## W6Al2GaC3 (Cm)
r2SCAN results
mean distance from Ga to its 12 nearest neighbours: 2.847 Å
mean distance from Al to its 12 nearest neighbours: 2.848 Å

## Ga2AlZn9 (P-1)
PBEsol results
mean distance from Ga to its 12 nearest neighbours: 2.784 Å

## Mg3Cu6Al2Ga (C2/m)
PBEsol results
mean distance from Ga to its 12 nearest neighbours: 2.723 Å
mean distance from Al to its 12 nearest neighbours: 2.734 Å